Computed values

1. TiVB₃ (space group No. 63), (010) face: r²SCAN work function 3.84 eV
2. Sc3Ni3Zn (space group Cmcm), (130) surface, no spin: r²SCAN work function 3.75 eV
3. tetragonal tungsten bronze Sr₃Nb₅O₁₅, (001) face: r²SCAN work function 2.53 eV
4. LaCuGe2 (space group Cmcm), (111) surface: r²SCAN work function 3.47 eV
5. ZrSn₂ (space group No. 70), (131) face: r2SCAN+rVV10 work function 4.21 eV
6. Li2SrBi2 (space group P4/nmm), (111) surface: r2SCAN+rVV10 work function 3.61 eV
7. Sc5Ga2Sb (space group Cmcm), (011) surface: r2SCAN+rVV10 work function 3.46 eV
8. AuSi (space group No. 62), (100) face: r²SCAN work function 4.89 eV
9. SrZn₅ (space group No. 62), (100) face: r²SCAN work function 3.28 eV
10. Y2SiTe (space group I41/amd), (101) surface: r2SCAN+rVV10 work function 3.86 eV
11. IrAl₃ (space group No. 194), (112̄0) face: r²SCAN work function 4.64 eV
12. CrB-type ZrAl, (041) face: r2SCAN+rVV10 work function 4.32 eV
13. Mg₃InN (space group No. 221), (310) face: r²SCAN work function 3.58 eV
14. fluorite-type cobalt disilicide, (111) face, spin-unpolarized: r²SCAN work function 5.24 eV; vs measured: CoSi2 (Fm-3m): work function = 4.4 eV
15. TaGa₂ (space group No. 63), (131) face: r²SCAN work function 4.40 eV
16. CoAl₆ (space group No. 63), (111) face, spin-unpolarized: r2SCAN+rVV10 work function 4.21 eV